{"formula": "AlCl2–Br bond-breaking step AlBrCl2* → AlCl2* + Br* on Al-terminated D023-ZrAl3(110)", "xc": "r2SCAN+rVV10//rev-vdW-DF2", "remark": "this method puts whole depositions too far uphill", "reaction energy (each species adsorbed separately) [eV]": -0.04}
{"formula": "reaction RhCp(CO)2* → RhCp(CO)* + CO* on Rh(100)", "xc": "RPBE//rev-vdW-DF2", "remark": "this method puts whole depositions too far uphill; an adsorbate's ring lies on the surface, and has nearly left its metal; a ligand is bound by another atom than usual", "reaction energy (each species adsorbed separately) [eV]": -0.35}
{"formula": "the reaction CCCHCHCO* → CHCHCC* + CO* on Ir(100)", "xc": "RPBE//rev-vdW-DF2", "remark": "not checked against measurements", "reaction energy (each species adsorbed separately) [eV]": -0.96}
{"formula": "(2×1)-reconstructed Si(100) surface with each dimer atom capped by a single H", "case": "etch step F2(g) → F (on a further Si and a further Si) + F (on the site's neighbour Si), with the surface's Si-Si parted (the first reaction of F2 near the Si-Si dimer bond of (*Si)2(*SiH)SiH; biaxially strained by -2%), 1.14 nm² surface cell", "xc": "r2SCAN+rVV10", "remark": "not checked against measurements", "reaction energy (from the separated reactants to the product) [eV]": -5.92}
{"formula": "OH-terminated α-cristobalite SiO2(101), 4.9 single SiOH/nm²", "case": "reaction O-V(NMe2)3* → O-V(NMe2)(NMeCH2)* + HNMe2 (hydrogen transfer between ligands; following O-H* + V(NMe2)4 → O-V(NMe2)3* + HNMe2; the grafted V is bonded to one O of the surface), 1.63 nm² surface cell", "xc": "r2SCAN+rVV10", "remark": "not checked against measurements; the initial surface has a lower form; the reference surface isn't in its lowest form", "reaction energy (to the separated products) [eV]": 1.44, "reaction energy (to the adsorbed products, before desorption) [eV]": 0.48}